- Ca2AlIn3O8 (Pm): MACE-MPA-0 (machine-learned potential) (remark: doubtful: the cell and its end members may not have kept one structure) formation energy referenced to the P21/m phases of CaAl2O4 and CaIn2O4 38.83 meV/atom